Crystal	Space group	Case	Method	Remark	Result
Ir	Fm-3m	Al on Ir's site, 108-site supercell	r²SCAN	-	Al Bader charge 2.24 e; d_min(Al-Ir) 2.71 Å; off-center displacement of Al 0.00 Å; coordination number of Al 12; Ω_rel -0.8 Å^3; average principal value of the force-dipole tensor -2.0 eV
Li₁₃Sn₅	P3̄m1	r2SCAN-relaxed structure	r2SCAN + spin-orbit coupling + Boltzmann transport with a constant mean free path	the same calculation in r2SCAN missed its lab check; so anisotropic that a polycrystal's value can lie far from the mean	weak-field ordinary Hall coefficient at 295 K with the magnetic field along the a axis 4.80 ×10⁻¹⁰ m³/C; normal Hall coefficient at 295 K in a weak magnetic field parallel to c (negative for n-type conduction) 2.65 ×10⁻¹⁰ m³/C; 295 K ordinary Hall coeff. (low field, avg. over directions, − for electrons, + for holes) 4.09 ×10⁻¹⁰ m³/C
amorphous form of InGaZnO₄	-	O atom (neighbours Ga at 1.92 Å (which has 4 O), Zn at 1.97 Å (4 O), In at 2.13 Å (5 O), Zn at 2.25 Å (5 O); 2.48 Å from the defect) at an O vacancy (charge 0; the missing O was bonded to 3 In and 1 Ga; nearest metals Ga at 1.8 Å, In at 2.0 Å, In at 2.3 Å, In at 2.6 Å and Ga at 3.6 Å), broadening of 1 eV, energy axis shifted so the ZnO peak matches experiment	r2SCAN with a full core hole	such values missed their lab check; a learned potential made the glass; it may ionize in a larger cell	oxygen K-edge XAS onset (0.25 Mb cross-section threshold) 531.58 eV; E_centroid (O K-edge XAS, 528–548 eV) 538.65 eV; energy position of peak 1 of 3 in the O K-edge X-ray absorption near-edge structure 532.7 eV; hν at the 2nd of 3 O K-edge absorption maxima 534.4 eV; O K-edge photoabsorption peak location (no. 3 of 3) 540.3 eV
otherwise clean Si(001)-2×1, strained by −3.0% in its plane	-	reaction SiH2Cl* → SiHCl* + H* (decomposition of an adsorbed fragment; the group's H moves to a surface Si atom that is two bonds from its site, and its Si atom bonds to a surface Si atom that is two bonds from its site) at the two atoms of one dimer (Si-SiH2Cl and Si-Cl), 2.22 nm² cell	r2SCAN+rVV10	this method missed its lab check on barriers; a state with two lone dangling bonds may have a lower, spin-polarized form; the saddle may be that of another motion	forward reaction barrier, E_a,fwd 1.10 eV; reverse reaction barrier 1.87 eV